Simulation summary

Calculations on the antimony–vacancy pair (Sb_Si–V_Si) in diamond cubic silicon (charge -2, spin 1/2, about D3d symmetry, nucleus: Si with 4 Si at 2.36 to 2.39 Å, 2.39 Å from the atom with the most spin, mean of 6 alike) with PBEsol on HSE06 geometries (remark: probably depends on the cell's size; sensitive to the k-mesh) yield a net spin within the atom's Voronoi cell of 0.018 electrons.